CsCl-type DyAl: calculated and measured properties

### Lattice constant a
| source | value | notes |
|---|---|---|
| GGA-PBEsol | 3.556 Å | calculated |
| lab | 3.683 Å | CsCl type, X-ray diffraction |